Calculated properties

Within hybrid DFT (HSE06), a silicon dangling bond with two O back-bonds and one Si back-bond near the SiO2/Si(110) interface (d_int = 1.4 Å (in a-SiO2, from interface #1)) (remark: one site in one model; this method missed its lab check) is found to have a defect level (+1/0) above EV of silicon of 0.62 eV.